When C2H5SH adsorbed on bare Ru(10-10) (molecular adsorbate, areal density 1.09 nm⁻²) is calculated with rev-vdW-DF2 (remark: at best metastable, as a reacted form is lower in r2SCAN+rVV10), the shortest bond from adsorbate S to surface Ru is 2.32 Å.